Computed values

crystal & space group & case & theory & electron affinity χ [eV] \\
\hline
Cs$_3$NpO$_4$(OH)$_2$·3H$_2$O & C2/c, monoclinic & (11$\bar{1}$) surface plane, outermost layer H, subsurface 2 Cs, CsO$_2$, O, OH, 2 H, O$_3$H, H, H and O$_2$H, from the bulk band edges & r2SCAN & 3.01 \\